According to a photodiode's simulation (drift-diffusion, with HSE06's gap and AMSET on r²SCAN's bands), SiAsSe (Pnna) has a bandwidth (BW) as a photodiode of 0.89 GHz, a bandwidth-efficiency product of 0.89 GHz, a photocurrent density at saturation of 42.9 A/cm² and a quantum efficiency η at λ = 355 nm of 100 %.
At the a photodiode's simulation (drift-diffusion from r²SCAN and HSE06, with an input set by hand) level, In2CdGeN4 (I-42m) (wavelength: 850, thickness: 1200, diameter: 5, bias: 3.4, gap: HSE06, bands: hse06, hole mobility: 7) (remark: with an input set by hand) shows a bandwidth (BW) as a photodiode of 51.28 GHz, a quantum efficiency η at λ = 850 nm of 99 %, a bandwidth-efficiency product of 50.93 GHz and a photocurrent density at saturation of 3099.4 A/cm².
At the a photodiode's simulation (drift-diffusion, with HSE06's gap and carriers and r²SCAN+rVV10's spectrum) level, YInSe3 (Pnma) (wavelength: 980, thickness: 1500, diameter: 20, bias: 2, gap: HSE06, bands: hse06) (remark: for evenly absorbed light, since the calculation absorbs none) shows a bandwidth (BW) as a photodiode of 0.69 GHz and a photocurrent density at saturation of 191.9 A/cm².